Computed values

hexagonal YPtP in #187, (11-20) surface, d_slab = 12.2 Å by HSE06 -> electronic DOS in a window of about ±0.2 eV centered on the Fermi energy 0.201 states/eV per atom
trigonal manganese disulfide in #164, 2D sheet, number of layers: 1 by LDA -> electronic DOS in a window of about ±0.2 eV centered on the Fermi energy 0.510 states/eV per atom, spin polarization near the Fermi level -24.33 %, largest atomic spin magnetic moment 2.327 μ_B, MAE (positive for easy axis) -0.081 meV atom⁻¹, magnetocrystalline anisotropy constant times film thickness, K·t (positive for an easy axis) -0.458 mJ/m², element-resolved orbital moment for the most magnetic element -0.005 μ_B
monoclinic La2PtSi2 in #12, (010) surface, d_slab = 6.4 Å by TM -> electronic DOS in a window of about ±0.2 eV centered on the Fermi energy 0.820 states/eV per atom
orthorhombic dimolybdenum carbide in #58 by HISS+SOC -> electronic DOS in a window of about ±0.2 eV centered on the Fermi energy 0.435 states/eV per atom
tetragonal NiCuAl2 in #123, (110) surface, d_slab = 4.1 Å by HSE06 -> electronic DOS in a window of about ±0.2 eV centered on the Fermi energy 0.215 states/eV per atom
triclinic SnHgS2 in #2, (110) surface, d_slab = 9.2 Å by HSEsol -> electronic DOS in a window of about ±0.2 eV centered on the Fermi energy 0.134 states/eV per atom
NiCu3 in Pmmn, (001) surface, 8.6 Å film by HSE06 -> electronic DOS in a window of about ±0.2 eV centered on the Fermi energy 0.258 states/eV per atom
trigonal Ru3CuAl2 in #164, (11-20) surface, d_slab = 8.4 Å by PBEsol -> electronic DOS in a window of about ±0.2 eV centered on the Fermi energy 1.070 states/eV per atom